Q: What does DFT (r2SCAN) give for the (11-20) surface of Al5P2Sb3 [R3m] (6.2 Å film)?
A: The ionization potential is 5.29 eV.

Q: What does DFT (PBEsol) give for Co3RuAg6Cu6 [Pm]?
A: The net magnetic moment is 0.33 μB per atom.

Task: estimate the DFT-LDA result for Y5Sn3 [P63/mcm].
Answer: density of states within about 0.4 eV of the Fermi level 0.714 states/eV per atom

Q: What does PET-OMAD-S (machine-learned potential) give for the (001) facet of ScZr2Bi [Cmcm] (6.4 Å thin film)?
A: The surface energy is 1.37 J/m².

Task: estimate the rVV10 result for a sheet of Na2UI6 [R-3] (1 layer) (remark: doubtful).
Answer: computed band gap 0.48 eV

Task: estimate the PET-MAD-S 1.6 (machine-learned potential) result for CaRuCuSi2 [I-4m2].
Answer: bulk modulus 108 GPa

Q: What does SevenNet-l3i5 (machine-learned potential) give for neutral antisite silver on the platinum sublattice (AgPt) in MgPtPdAg [Pmmm] (pure-element reservoirs, 32-atom supercell)?
A: The formation energy is 0.64 eV.

Q: What does DFT (PBEsol) give for PdPtSi4 [Fdd2]?
A: The volume is 15.7 Å³ per atom.

Task: estimate the DFT (r2SCAN) result for Sc2Ir [Fd-3m].
Answer: formation energy -0.83 eV per atom

Q: What does DFT (PBEsol) give for the (001) facet of BaSnCuSe3 [P21/m] (8.6 Å thin film)?
A: The work function is 4.78 eV.

Q: What does DFT (r2SCAN) give for the (110) facet of Sc3Ru2Ir [P4/mmm] (4.5 Å thin film)?
A: The surface energy is 1.96 J/m².

Q: What does DFT (PBEsol) give for a neutral Ta vacancy in BaCaTa2O6 [P4/mmm] (40-atom cell)?
A: The density of states within about 0.4 eV of the Fermi level is 0.139 states/eV per atom.

Q: What does EAM (force field) give for Fe2PtNi5 [Pbam]?
A: The volume is 11.3 Å³ per atom.

Q: What does DFT (PBEsol) give for ZnCd7SeTe7 [Pmm2]?
A: The volume is 32.6 Å³ per atom.

Task: estimate the DFT (PBEsol) result for the (001) surface of FeCo2Al8 [Immm] (15.9 Å film) (remark: not the ground state).
Answer: surface energy 1.88 J/m²

Task: estimate the DFT (PBEsol) result for the (100) facet of D022 VPt3 (7.7 Å thin film).
Answer: mean distance to the nearest neighbour 2.600 Å, distance between the film's outermost nuclei 5.780 Å and shortest distance between two atoms 2.568 Å

Q: What does hybrid DFT (HSE06) give for Li3PSO3 [Cm]?
A: The mean electron effective mass is 0.62 electron masses.

Q: What does MACE-MPA-0 (machine-learned potential) give for Sc3SbSe2 [C2/c]?
A: The lowest optical phonon at the zone centre (negative if imaginary) is 63.35 cm⁻¹.

Task: estimate the hybrid DFT (HSE06) result for the (100) facet of Pd8SnAs2 [P-1] (8.9 Å thin film).
Answer: density of states within about 0.2 eV of the Fermi level 0.303 states/eV per atom

Q: What does DFT (PBEsol) give for a zinc atom occupying a cobalt lattice site (ZnCo) (site 2 of 2) in Co2Si [Pnma] (1 in every 16 substituted)?
A: The density of states within about 0.4 eV of the Fermi level is 0.901 states/eV per atom, the spin polarisation near the Fermi level is -8.26 %, the net spin moment of the cell is 3.706 μB and the largest spin moment on one atom is 0.365 μB.

Task: estimate the DFT (PBEsol) result for a silicon atom occupying a phosphorus lattice site (SiP) in Mg3Pb3P2TeO14 [P321] (1 in every 4 substituted) (remark: doubtful: the moment doesn't fit the electron count, so bands are partly filled on this k-mesh).
Answer: net spin moment of the cell 0.579 μB and largest spin moment on one atom 0.057 μB

Q: What does DFT (r2SCAN) give for the (110) facet of RhPtNi2 [P4mm] (7.5 Å thin film)?
A: The density of states within about 0.2 eV of the Fermi level is 1.168 states/eV per atom, the spin polarisation near the Fermi level is -52.86 % and the largest spin moment on one atom is 1.079 μB.

Task: estimate the hybrid DFT (HSE06) result for a barium atom occupying a strontium lattice site (BaSr) in Sr2PtNiO6 [R-3] (1 in every 6 substituted).
Answer: density of states within about 0.4 eV of the Fermi level 0.181 states/eV per atom, spin polarisation near the Fermi level 33.91 %, net spin moment of the cell 4 μB and largest spin moment on one atom 1.665 μB

Q: What does DFT (r2SCAN) give for a fluorine atom occupying an oxygen lattice site (FO) in ScO [P63/mmc] (1 in every 18 substituted)?
A: The lattice constant a is 3.114 Å, the lattice constant c is 5.356 Å, the mean distance from the doped site to its 6 nearest neighbours is 2.323 Å and the change in volume per atom is 0.754 %.

Task: estimate the DFT (PBEsol) result for the (110) facet of Y5Bi4Se [I4/m] (20.6 Å thin film).
Answer: work function 3.84 eV

Task: estimate the r2SCAN+rVV10 result for the (100) facet of Mn4RhCo3 [I4/mmm] (6.1 Å thin film).
Answer: net magnetic moment 2.64 μB per atom

Task: estimate the DFT (PBEsol) result for CuAg3Ge4P4S4 [R3m].
Answer: density of states within about 0.4 eV of the Fermi level 0.147 states/eV per atom, shear modulus (Hill average) 25.98 GPa, Young's modulus (Hill average) 69.97 GPa, elastic constant C11 100.3 GPa, elastic constant C12 55.85 GPa and elastic constant C13 59.34 GPa

Q: What does hybrid DFT (HSE06) give for the (010) surface of YRhGa [Pnma] (8.5 Å film)?
A: The density of states within about 0.2 eV of the Fermi level is 0.549 states/eV per atom.

Q: What does evGW0@r2SCAN give for a zinc atom occupying a cadmium lattice site (ZnCd) in CdB2GeO6 [R-3] (1 in every 4 substituted)?
A: The computed widest gap near the Fermi level is 6.497 eV and the computed gap between filled and empty levels is 6.497 eV.

Task: estimate the PET-OMat-S (machine-learned potential) result for Nb8Cu3NiAl12 [R-3m].
Answer: elastic constant C44 99.54 GPa, highest zone-centre vibration of the computed cell 519.7 cm⁻¹, energy of mixing from Nb2CuAl3 and Nb2NiAl3 in the R-3m structure -1.978 meV/atom, Poisson's ratio (Hill average) 0.210, longitudinal speed of sound in a polycrystal 6.846 km/s and transverse speed of sound in a polycrystal 4.150 km/s

Q: What does TM give for Cu4As4ClF19 [P1] (remark: not the ground state; doubtful: the moment doesn't fit the electron count, so bands are partly filled on this k-mesh)?
A: The largest spin moment on one atom is 0.746 μB.

Q: What does hybrid DFT (HSE06) give for a neutral vacant bismuth site (VBi) in AuBi2Sb [R-3m] (supercell of 28 atoms)?
A: The density of states within about 0.4 eV of the Fermi level is 0.420 states/eV per atom.